Computed values

Calculations on a Ga dangling bond (backed by two As and one O) near the interface of Al2O3 on Ga-terminated GaAs(001) (0.8 Å into the GaAs from interface 1, the upper cation-terminated (001) face of GaAs against Al2O3, total charge +1, reaction: Ga-H + H on an anion → bare Ga + H2) with r2SCAN (remark: one path at one site in one model; not checked against measurements) yield a forward activation energy of 0.68 eV, a back-reaction barrier, Eb,rev of 0.07 eV and a ΔE_rxn of 0.61 eV. Calculations on the reaction SiH3* → SiH2* + H* (decomposition of an adsorbed fragment; the group's H moves to a surface Si atom that is three or more bonds from its site, and its Si atom bonds to a surface Si atom that is two bonds from its site) at the two atoms of one dimer (Si-SiH3 and Si-H) on otherwise bare Si(001)-(2×1) (surface supercell of 2.36 nm²) with r²SCAN+rVV10 (remark: a bare dimer is flat rather than buckled in some state) yield a H–Si distance for the bond formed in the reaction, in the product of 1.49 Å and a formed Si-Si bond length in the final state (FS) of 2.41 Å. With r2SCAN, we obtain for GaN (wurtzite), Ca content 8.33% and Hf content 8.33% of cation sites (zero pressure, one Ga40Ca4Hf4N48 SQS) (remark: not checked against measurements) a longitudinal acoustic velocity along c (open circuit) of 7.05 km/s. With LDA, we obtain for wurtzite-type ZnO with cadmium substituted on 4.17% of the cation sites (zero pressure, one Zn46Cd2O48 SQS) (remark: not checked against measurements) a clamped static relative permittivity perpendicular to the c axis of 9.64 and a c-axis static dielectric constant, strain-clamped of 10.36.